First-principles data

r2SCAN+rVV10 predicts that NbAs$_{2}$(001) [C2/m] deposited on AlTaO$_{4}$(010) [Pbcn] has a d$_{min}$ (film–substrate) of 2.06 Å and a dipole potential step across the interface of 0.60 eV.

r2SCAN with HSE06 band edges predicts that ZrO$_{2}$ with a crystalline Cr overlayer, with 2 O/nm² at the interface (remark: a learned potential made the glass; doubtful) has an E$_{F}$ − E$_{v}$ at the interface of 3.849 eV.

DFT-r2SCAN predicts that a Ta$_{2}$Co/4H-SiC(0001) Schottky junction has an interface energy per unit area of 2.07 J m⁻².

DFT-r2SCAN predicts that a Ca$_{5}$Au$_{2}$/O-terminated diamond(110) Schottky junction has an interface energy per unit area of -2.01 J m⁻².

r2SCAN+rVV10 predicts that Cu$_{15}$Si$_{4}$(100) [I$\bar{4}$3d] deposited on CaIr$_{2}$P$_{2}$(10$\bar{1}$0) [P3$_{2}$21] (remark: this method failed a lab check: work of separation) has a work of separation W$_{sep}$ of 2.34 J m⁻².

r2SCAN+rVV10 with HSE06 band edges gives the Mo(110)/C(111) (diamond structure) interface an E$_{c}$ − E$_{F}$ at the interface of 4.15 eV.

r2SCAN+rVV10 with HSE06 band edges predicts that CuRhO$_{2}$(01$\bar{1}$2) [R$\bar{3}$m] covered by TlSe(211) [I4/mcm] has a valence band offset E$_{v}$(TlSe) − E$_{v}$(CuRhO$_{2}$) of 0.40 eV and a conduction band offset E$_{c}$(TlSe) − E$_{c}$(CuRhO$_{2}$) of -1.37 eV.

a dielectric-dependent hybrid + SOC gives the SrHfO$_{3}$/LaScO$_{3}$ heterojunction on KNbO$_{3}$(001) (remark: this method failed a lab check: barrier for electrons) a conduction band offset E$_{c}$(LaScO$_{3}$) − E$_{c}$(SrHfO$_{3}$) of 0.419 eV.